At the GGA-PBEsol level, Ti2VMoN2 [Imm2, No. 44] (remark: without LO-TO splitting) shows a highest Γ-point phonon frequency of 682 cm-1.

At the HSE level, B19 MoIr [Pmma] (+1% biaxial strain in the (001) plane) (remark: without LO-TO splitting) shows a highest Γ-point phonon frequency of 223 cm-1.

At the GGA-PBEsol level, InGa2P2Sb [Imm2, No. 44] (-2.25% uniaxial strain along [010], other dimensions held) (remark: without LO-TO splitting) shows a highest Γ-point phonon frequency of 338 cm-1.

According to MACE-MPA-0 (machine-learned potential), Cs2MnCl5Br [I4mm, No. 107] (remark: without LO-TO splitting) has a highest Γ-point phonon frequency of 312 cm-1.

According to r²SCAN, LiScAlBiO6 [R3, No. 146] (-1.5% uniaxial strain along [1-100]) (remark: without LO-TO splitting) has a highest Γ-point phonon frequency of 691 cm-1.

According to GGA-PBEsol, ZnSiN2 (zinc silicon nitride) [R-3m, No. 166] (remark: without LO-TO splitting) has a highest Γ-point phonon frequency of 723 cm-1.

At the rVV10 level, ordered Zn0.5Cd0.5AlCl4 [P1, No. 1] (remark: without LO-TO splitting) shows a highest Γ-point phonon frequency of 514 cm-1.

At the PBEsol+D3 level, SbNS2Cl6 [Immm, No. 71] (at 2 GPa) (remark: without LO-TO splitting) shows a highest Γ-point phonon frequency of 1519 cm-1.

According to GGA-PBEsol, Ta2AlC MAX phase [P63/mmc] (-2.4% biaxial strain in the (10-10) plane) (remark: without LO-TO splitting) has a highest Γ-point phonon frequency of 718 cm-1.

According to GGA-PBEsol, InGaSSe2 [Cc, No. 9] (-1.5% biaxial strain in the (010) plane, other dimensions held) (remark: without LO-TO splitting) has a highest Γ-point phonon frequency of 372 cm-1.

At the SevenNet-0 (machine-learned potential) level, Ba2ZnAgN [P4/mmm, No. 123] (remark: without LO-TO splitting) shows a highest Γ-point phonon frequency of 561 cm-1.

According to r²SCAN, ordered Zn2SbI0.5Br0.5 [I-4, No. 82] (remark: without LO-TO splitting) has a highest Γ-point phonon frequency of 243 cm-1.

According to PET-OMat-S (machine-learned potential), ordered Sr0.5Ca0.5Ir2Ge2 [Cmmm, No. 65] (+1.5% biaxial strain in the (001) plane) (remark: without LO-TO splitting) has a highest Γ-point phonon frequency of 243 cm-1.

According to GGA-PBEsol, La2AuCu [Pm, No. 6] (remark: without LO-TO splitting) has a highest Γ-point phonon frequency of 125 cm-1.

At the PET-OMat-S (machine-learned potential) level, ordered Mg0.4Zn0.6S0.6Te0.4 [R3m, No. 160] (+2% uniaxial strain along [1-100]) (remark: without LO-TO splitting) shows a highest Γ-point phonon frequency of 346 cm-1.

At the PET-OMat-S (machine-learned potential) level, BNbO4 [I-4, No. 82] (remark: without LO-TO splitting) shows a highest Γ-point phonon frequency of 1102 cm-1.

At the SevenNet-l3i5 (machine-learned potential) level, ordered Sn0.5Ge0.5InN2 [I-42m, No. 121] (remark: without LO-TO splitting) shows a highest Γ-point phonon frequency of 584 cm-1.

At the MACE-MPA-0 (machine-learned potential) level, Li2BeSnS4 [I-4, No. 82] (remark: without LO-TO splitting) shows a highest Γ-point phonon frequency of 473 cm-1.

At the SevenNet-l3i5 (machine-learned potential) level, Mg3Pd6Ag2Au [C2/m] (+1.6% biaxial strain in the (001) plane, other dimensions held) (remark: without LO-TO splitting) shows a highest Γ-point phonon frequency of 226 cm-1.

At the r²SCAN level, ordered CuLuS0.5Te1.5 [C2, No. 5] (on the lattice of Cu2In2STe3) (remark: without LO-TO splitting) shows a highest Γ-point phonon frequency of 308 cm-1.

At the r²SCAN level, GaAl2PAs2 [I-4m2] (-1% uniaxial strain along [001]) (remark: without LO-TO splitting) shows a highest Γ-point phonon frequency of 422 cm-1.

At the GGA-PBEsol level, LiLa2C3O9F [P-6m2, No. 187] (remark: without LO-TO splitting) shows a highest Γ-point phonon frequency of 1463 cm-1.

According to GGA-PBEsol, LaCu2HgSi [I4mm, No. 107] (remark: without LO-TO splitting) has a highest Γ-point phonon frequency of 320 cm-1.

At the HSE level, V5Pt [Cmmm] (remark: without LO-TO splitting) shows a highest Γ-point phonon frequency of 313 cm-1.